| compound | case | method | remark | transition-state interatomic distance of the Ta–O bond made in the reaction [angstrom] | transition-state interatomic distance of the N–Ti bond made in the reaction [angstrom] | TS bond length of the Ta–N bond that is cleaved [angstrom] | lower-bound estimate of the transition structure's imaginary frequency [cm-1] |
|---|---|---|---|---|---|---|---|
| pristine anatase TiO₂(101) | reaction Ta(NMe2)5 → Ta(NMe2)4* + NMe2* (dissociative adsorption), slab model with a 1.16 nm² lateral cell | r2SCAN+rVV10 | crowded by its periodic images | 2.06 | 2.10 | 2.98 | 51 |